Computed values

Compound, Case, Theory, Result
α-cristobalite SiO2(101) slab with 4.9 single Si–OH groups per square nanometer of surface, "reaction O-Mg(C5H5)* + H2O2 → O-Mg(OOH)* + CpH (co-reactant's ligand exchange; following O-H* + MgCp2 → O-Mg(C5H5)* + CpH; the grafted Mg is bonded to one O and one OH of the surface), simulation box cross-sectional area: 1.63 nm2", HSE06-D3(BJ)//r2SCAN+rVV10, calculated gap between the highest occupied and lowest unoccupied levels of the unreacted thin slab (surface states included) 4.79 eV; highest occupied level of the slab relative to the vacuum level before the reaction -6.38 eV; E_LUMO of the slab vs. vacuum (before the step) -1.58 eV; calculated E_LUMO − E_HOMO of the thin slab in the TS configuration (surface states counted) 5.22 eV; calculated thin-slab Eg including surface states after reaction and desorption of any gaseous byproduct 6.02 eV; post-reaction HOMO level of the slab relative to E_vac (any gaseous by-product removed) -7.68 eV
"hydroxylated α-Al2O3(0001), with 15.3 bridging OH per nm²", "reaction O-H* + (O)2Si(OEt)2* → (O)3Si(OEt)* + EtOH (later ligand exchange; following O-H* + Si(OEt)4 → O-Si(OEt)3* + EtOH and then O-H* + O-Si(OEt)3* → (O)2Si(OEt)2* + EtOH; the grafted Si is bonded to two O of the surface), simulation box cross-sectional area: 1.37 nm2", HSE06-D3(BJ)//r2SCAN+rVV10, calculated gap between the highest occupied and lowest unoccupied levels of the unreacted thin slab (surface states included) 5.78 eV; highest occupied level of the slab relative to the vacuum level before the reaction -6.39 eV; E_LUMO of the slab vs. vacuum (before the step) -0.61 eV; calculated thin-slab Eg including surface states after reaction and desorption of any gaseous byproduct 5.98 eV; post-reaction HOMO level of the slab relative to E_vac (any gaseous by-product removed) -6.70 eV; energy of the slab's lowest unoccupied state relative to the vacuum level after reaction and removal of any gas-phase product -0.72 eV